Computed values

- Cd2HgTe4Zn (C2): PET-OMat-S (machine-learned potential) mixing energy relative to ZnCdTe2 and HgCdTe2 in the I-42d structure 2.075 meV per atom